Formula & Method & Result \\
\hline
monoclinic copper germanium sulphide & DFT (r2SCAN) & root-mean-square displacement of Cu along one axis at 298 K 0.120 Å; root-mean-square displacement of Ge along one axis at 298 K 0.087 Å; root-mean-square displacement of S along one axis at 298 K 0.092 Å \\
half-Heusler lithium zinc arsenide & DFT (r2SCAN) & root-mean-square displacement of Li along one axis at 298 K 0.124 Å; root-mean-square displacement of Zn along one axis at 298 K 0.098 Å; root-mean-square displacement of As along one axis at 298 K 0.082 Å \\